First-principles data

clean Si0.25Ge0.75(001)-2×1, band of the rock of SiH3 bonded to Si (mixed with the motion of the slab's own bonds; 2 modes per cell) at the reacting site after the step SiH4(g) → SiH3* + H* (at the two atoms of one dimer (bare Si and bare Si)), 2.5 nm² cell
functional: rev-vdW-DF2
remark: the product may have lower forms
harmonic wavenumber (intensity-weighted mean): 495 cm-1